DFT results

Formula; Space group; System; Functional; Remark; Result
BaTeSe2; C2/c; -; HISS; -; "calculated largest gap near EF 1.242 eV; calculated E_gap (HOMO-LUMO) 1.242 eV"
yttrium scandium tantalum oxide YScTa2O8; C2; P_O (site 4 of 4), substitution level 1/16; HSE06; doubtful; calculated largest gap near EF 1.537 eV
intermetallic Ni5Cu4; I4/mmm; (001)-oriented surface, 3.5 Å slab; r2SCAN; doubtful; magnetic moment 0.4 μB/atom
Sb6S4Se2Te3; Cm; two-dimensional crystal, 2-layer-thick film; r²SCAN+D3(BJ); -; conduction-band effective mass 0.14 m_0
intermetallic LaRh4Sn6; I-42m; (001)-oriented surface, 4.8 Å slab; HSEsol; doubtful: it includes the strain energy of another functional's geometry; E_surf 1.3 J/m2
Ta3WS7Se; Cm; Sb_S (site 2 of 7), substitution level 1/21; PET-MAD-S 1.6 (machine-learned potential); doubtful: it includes the strain energy of another functional's geometry; substitutional energy 2.6 eV
intermetallic Ca2Zn3Al; Cm; -; MACE-MPA-0 (machine-learned potential); -; E_form -0.3 eV per atom
Ge3Bi2Te6; P1; Al_Ge (site 3 of 3), substitution level 1/9; HSE06; -; electronic density of states near the Fermi level (within about 0.4 eV) 0.156 states/eV per atom
zirconium gallium nitride Zr3GaN; Cmcm; (110)-oriented surface, 12.9 Å slab; r2SCAN; -; electronic density of states near the Fermi level (within about 0.2 eV) 0.737 states/eV per atom
MgB2S4; I4/m; (100)-oriented surface, 13.5 Å slab; PBEsol; -; E_surf 0.3 J/m2
pyrite-type SiN2; -; As_Si, substitution level 1/8; mBEEF; -; "total spin magnetic moment of the cell 0.984 μB; maximum site-projected spin moment 0.212 μB"
niobium vanadium germanide Nb4VGe3; I4/mcm; (101)-oriented surface, 11.2 Å slab; PBEsol; -; E_surf 2.2 J/m2
BaIrAs2; Cmcm; -; PBEsol; -; "electronic density of states near the Fermi level (within about 0.2 eV) 0.448 states/eV per atom; G_VRH 34.21 GPa; modulus of elasticity (Hill average) 90.60 GPa; Voigt-Reuss-Hill Poisson ratio ν_VRH 0.324; longitudinal sound velocity vl (polycrystalline) 3.826 km/s; polycrystalline transverse sound velocity 1.952 km/s"
intermetallic Au12Ag3Ga; P4/mmm; Va_Au^0 (site 5 of 5), 32 atoms per supercell; r²SCAN+D3(BJ)+SOC; -; electronic density of states near the Fermi level (within about 0.4 eV) 0.303 states/eV per atom
intermetallic BaIrAl2In2; Pmc21; -; HSE06; -; cell volume per atom 23 Å³ per atom
neptunium phosphide NpP; Fm-3m; Nb_Np, substitution level 1/16; PBEsol; -; "electronic density of states near the Fermi level (within about 0.4 eV) 2.768 states/eV per atom; DOS spin polarization near EF 82.29 %; total spin magnetic moment of the cell 53.06 μB; maximum site-projected spin moment 3.128 μB"